DFT results

Task: estimate the MACE-MPA-0 (machine-learned potential) result for TiPH (space group F-43m).
Answer: volume 14.1 Å³ per atom

Q: What does HSE06 give for diantimony trisulfide (space group Fdd2)?
A: The calculated band gap is 2.29 eV.
As measured, Sb2S3 (Pnma) has a band gap of 1.78 eV (direct).

Task: estimate the GGA-PBEsol result for MoCo$_{5}$ (space group Cmmm) (in the unit cell of MoPd$_{5}$) (remark: doubtful).
Answer: mean distance to the nearest neighbour 2.733 Å and mean distance from the Co site to its 12 nearest neighbours 2.742 Å

Task: estimate the GGA-PBEsol result for Mo$_{3}$IrPt$_{2}$ (space group P4/mmm).
Answer: formation energy -0.30 eV per atom